According to rev-vdW-DF2, substitutional Ir at the Zr site 4.6 Å below the Si-terminated ZrSi2(021) surface (axes labelled so that c < a < b) has a height of Ir above the clean surface's top atoms of -4.69 Å, a displacement of Ir from the lattice site of 0.61 Å, a distance from Ir to the nearest Si of 2.42 Å, a Bader charge of Ir of -1.29 e and a largest displacement of a host atom of 0.22 Å.